| Compound | Space group | System | experiment | Theory | Remark | Result |
|---|---|---|---|---|---|---|
| CdZnSnSe$_4$ | No. 82 | (001) in-plane biaxial strain of +2%, no out-of-plane cell relaxation | - | PBEsol | - | energy relative to the unstrained cell 4.582 meV/atom; mean in-plane stress, positive in tension 1.325 GPa |
| CaF2-type cobalt disilicide | - | (001) in-plane biaxial strain of +2%, no out-of-plane cell relaxation | unstrained CoSi2 (Fm-3m): plasma energy 5.8 eV (optical) | r2SCAN | - | density of states within about 0.2 eV of the Fermi level 0.341 states/eV per atom; mean Fermi velocity 7.557 10⁵ m/s; Drude plasma energy (mean over directions) 6.344 eV; Drude plasma energy (in the basal plane) 6.395 eV; Drude plasma energy (along c) 6.242 eV; resistivity times mean free path, ρλ (mean over directions) 9.575 10⁻¹⁶ Ω m² |
| WTaGe$_2$Si$_2$ | No. 38 | - | - | HSEsol | - | density of states within about 0.2 eV of the Fermi level 0.206 states/eV per atom |
| Hf3ZrO8 | P-43m | - | - | PET-OMat-S (machine-learned potential) | without LO-TO splitting | top optical phonon 712 cm⁻¹ |
| CoPdPt2Ni4Ge2Si2 | I4mm | - | - | HSE06 | - | bulk modulus 211 GPa |
| Hg$_3$SSe$_2$ | No. 9 | - | - | r2SCAN | - | density 7.736 g/cm³; mean distance to the nearest neighbour 2.604 Å; lattice constant a 7.465 Å; lattice constant b 12.94 Å; lattice constant c 7.462 Å; β of the conventional cell 109.4 ° |
| L12 NbRu$_3$ | - | - | - | PBEsol | without LO-TO splitting | top optical phonon 209 cm⁻¹ |
| Cu$_3$C | No. 182 | - | - | HSE06 | - | density of states within about 0.2 eV of the Fermi level 0.426 states/eV per atom; elastic constant C11 112.2 GPa; elastic constant C12 95.02 GPa; elastic constant C13 67.39 GPa; elastic constant C33 119.2 GPa; elastic constant C44 -28.75 GPa |
| AlNb$_2$C$_2$ | No. 71 | fixed ZrNb$_2$C$_2$ cell | - | PBEsol | - | lowest optical phonon at the zone centre (negative if imaginary) 119.0 cm⁻¹ |
| CaY2O4 | Fd-3m | - | - | r2SCAN+D3(BJ) | without LO-TO splitting | top optical phonon 567 cm⁻¹ |
| B$_3$Al$_2$As$_4$Sb | No. 160 | - | - | PBEsol | - | hole mass (harmonic mean over directions) 0.290 m_e |
| InMnGaF6 | P312 | - | - | PBEsol0 | - | computed band gap 5.1 eV |
| stannite Cu$_2$CdGeTe$_4$ | - | P = 0.5 GPa | Cu2CdGeTe4 (stannite, I-42m) at ambient pressure: a = 6.121, c = 11.913 Å (300 K), density 6.12 g/cm³ (300 K, X-ray) | r2SCAN | - | lattice constant a 6.163 Å; lattice constant c 11.96 Å; density 6.015 g/cm³; mean distance to the nearest neighbour 2.605 Å; shortest distance from Cd to its first shell of neighbours 2.830 Å; longest distance from Cd to its first shell of neighbours 2.830 Å |
| HfTi5C3 | P31m | - | - | PET-OMAD-S (machine-learned potential) | - | energy of formation -0.7 eV per atom |
| Mg$_2$AlGa$_3$O$_8$ | No. 166 | strained +3% in shear between [11$\bar{2}$0] and [1$\bar{1}$00] | - | PBEsol+D3 | - | computed band gap 3.4 eV |
| Cu$_2$Pb$_3$GeAs$_6$ | No. 1 | - | - | optB86b-vdW | - | density of states within about 0.4 eV of the Fermi level 0.252 states/eV per atom |